Computed values

According to DFT-PBEsol, the Mn-Hg-Ga compound Mn2Hg5Ga (space group Pbam) (remark: not the ground state) has an incompressibility of 61 GPa.